Computed values

formula  case  theory  remark  minimum Pt–Ga interatomic distance in charge state +1 [Å]
CuAu-I Ga0.5Al0.5As  interstitial Pt (Pt_i), ordered alloy  DD-RSH-CAM  this charge state isn't settled  2.41